Simulation summary

Within WC, S at the Te position (S(Te)) in monoclinic AgAuTe [C2/m, No. 12] (25% S substitution) is found to have a density of states within about 0.4 eV of the Fermi level of 0.189 states/eV per atom.
monoclinic TaMoS₃Te [P2/m, No. 10] was studied in vdW-DF, where its density of states within about 0.4 eV of the Fermi level equals 0.492 states/eV per atom.
Within PBEsol, tetragonal Sc₄CSb₂ [I4/mmm, No. 139] is found to have a density of states within about 0.4 eV of the Fermi level of 0.736 states/eV per atom.
Within OFR2, tetragonal SrMg₆Ag₂ [P4/mmm, No. 123] is found to have a density of states within about 0.4 eV of the Fermi level of 0.424 states/eV per atom.
Within HSE06, Sn substituting for Sb in Zr5Sb3As [P63/mcm] (1 in 12) is found to have a density of states within about 0.4 eV of the Fermi level of 0.435 states/eV per atom.
A neutral vacant Ga site (Va(Ga)) in tetragonal YGaAl₂ [P4/mmm, No. 123] (supercell size: 32 atoms) was studied in r2SCAN, where its density of states within about 0.4 eV of the Fermi level equals 0.354 states/eV per atom.
Within r2SCAN, a neutral Al-on-Sc antisite in ScAu4Zn2Al [R-3m] (32-atom cell) is found to have a density of states within about 0.4 eV of the Fermi level of 0.318 states/eV per atom.
orthorhombic Zr₅Si₃ [Fmmm, No. 69] was studied in PBEsol, where its density of states within about 0.4 eV of the Fermi level equals 0.921 states/eV per atom.
A neutral He interstitial in ZrTaMo14 [Cmmm] (32-atom cell) was studied in PBEsol, where its density of states within about 0.4 eV of the Fermi level equals 0.576 states/eV per atom.
Within TM, neutral Y on the Cu site (Y(Cu)) in tetragonal YCu₄Zn₂ [I4/mmm, No. 139] (supercell size: 28 atoms) is found to have a density of states within about 0.4 eV of the Fermi level of 0.401 states/eV per atom.
Within rev-vdW-DF2, a neutral vacant Ta site (Va(Ta)) in cubic Ta₂NbRu [Fm3̄m, No. 225] (supercell size: 32 atoms) is found to have a density of states within about 0.4 eV of the Fermi level of 0.773 states/eV per atom.
Within r2SCAN, neutral Mn on the Au site (Mn(Au)) (site 3 of 4) in tetragonal MnAu₉Ag₂ [P4/mmm, No. 123] (supercell size: 24 atoms) (remark: not the ground state) is found to have a density of states within about 0.4 eV of the Fermi level of 0.300 states/eV per atom, a spin polarisation near the Fermi level of -9.50 %, a net spin moment of the cell of 13.67 μB and a largest spin moment on one atom of 4.459 μB.
FeNi4Al3 [Cmmm] was studied in MS-PBEl (remark: not the ground state), where its density of states within about 0.4 eV of the Fermi level equals 0.612 states/eV per atom, its spin polarisation near the Fermi level equals -25.89 % and its largest spin moment on one atom equals 2.686 μB.
A neutral Ga vacancy (6-fold site) in ZnGa5O8 [I-4m2] (28-atom cell) was studied in PBEsol (remark: doubtful: it relaxed to a cell whose proportions differ from the given one's by over 8%), where its density of states within about 0.4 eV of the Fermi level equals 0.339 states/eV per atom.
Au at the Nb position (Au(Nb)) in L21 NbRu₂Al (1 in every 8 substituted) was studied in r2SCAN, where its density of states within about 0.4 eV of the Fermi level equals 0.257 states/eV per atom.
Within PBEsol, N at the C position (N(C)) (site 5 of 6) in trigonal Ta₃MoSi₂C₆ [P3m1, No. 156] (1 in every 24 substituted) is found to have a density of states within about 0.4 eV of the Fermi level of 0.393 states/eV per atom.
Within r2SCAN, neutral Pt on the Mg site (Pt(Mg)) in tetragonal Sr₂MgPt₄Ga₃ [P4̄m2, No. 115] (supercell size: 40 atoms) is found to have a density of states within about 0.4 eV of the Fermi level of 0.425 states/eV per atom.
Al at the Pt position (Al(Pt)) (site 1 of 2) in trigonal RuRh₇Pt₄ [P3̄m1, No. 164] (6.25% Al substitution) was studied in PBEsol, where its density of states within about 0.4 eV of the Fermi level equals 1.340 states/eV per atom.
Within r²SCAN+SOC, Zr substituting for Y in Mg2Y [I41/amd] (1 in 8) is found to have a density of states within about 0.4 eV of the Fermi level of 0.864 states/eV per atom.
Within SOGGA11, Nb3S4 [P63/m] is found to have a density of states within about 0.4 eV of the Fermi level of 0.438 states/eV per atom.
A neutral vacant Pt site (Va(Pt)) in rhombohedral HfPtGa₆ [R3̄m, No. 166] (supercell size: 32 atoms) was studied in LDA, where its density of states within about 0.4 eV of the Fermi level equals 0.351 states/eV per atom.
Within PBEsol, Zr at the Fe position (Zr(Fe)) (4-fold site) in cubic Fe₃O₄ (triiron tetraoxide) [Fd3̄m, No. 227] (16.7% Zr substitution) (remark: doubtful: the cells may be in different spin or electronic states, so their differences needn't come from the stated change) is found to have a density of states within about 0.4 eV of the Fermi level of 0.617 states/eV per atom, a spin polarisation near the Fermi level of -72.74 %, a net spin moment of the cell of 22 μB and a largest spin moment on one atom of 3.694 μB.
monoclinic Sb₄As₂SeS₂ [C2/m, No. 12] was studied in PBEsol, where its density of states within about 0.4 eV of the Fermi level equals 0.207 states/eV per atom.
Within r²SCAN-L, Ti₂AlC MAX phase is found to have a density of states within about 0.4 eV of the Fermi level of 0.396 states/eV per atom.
Within PBEsol, an ultrathin sheet of NiTa₂Se₆ is found to have a density of states within about 0.4 eV of the Fermi level of 0.251 states/eV per atom.
Within LDA, Ti6Rh7Al16 [Fm-3m] is found to have a density of states within about 0.4 eV of the Fermi level of 0.575 states/eV per atom.
Hf at the La position (Hf(La)) (14-fold site) in rhombohedral La₃Ir₂ [R3̄, No. 148] (1 in every 18 substituted) was studied in HSE06, where its density of states within about 0.4 eV of the Fermi level equals 0.642 states/eV per atom.
Ge at the C position (Ge(C)) (next to 3 Mo and 3 Zr) in rhombohedral Zr₂TiMoC₄ [R3m, No. 160] (1 in every 16 substituted) was studied in LDA (remark: doubtful: the cell, or its vacuum, may be too small for this result), where its density of states within about 0.4 eV of the Fermi level equals 0.236 states/eV per atom.
Within HSE06, Ir at the In position (Ir(In)) in rocksalt indium(II) telluride (1 in every 16 substituted) is found to have a density of states within about 0.4 eV of the Fermi level of 0.347 states/eV per atom.
Ti at the Zr position (Ti(Zr)) in cubic MgZrPtAg [F4̄3m, No. 216] (1 in every 8 substituted) was studied in PBEsol, where its density of states within about 0.4 eV of the Fermi level equals 0.638 states/eV per atom.
Within HSE06, monoclinic Zr₂Ti₃Ge₄ [P2₁/c, No. 14] is found to have a density of states within about 0.4 eV of the Fermi level of 0.470 states/eV per atom.
Cl substituting for N (next to 2 Hf, 2 Ta and 2 Zr) in HfZr3Ta2N6 [Cm] (1 in 18) was studied in r²SCAN+rVV10, where its density of states within about 0.4 eV of the Fermi level equals 0.340 states/eV per atom.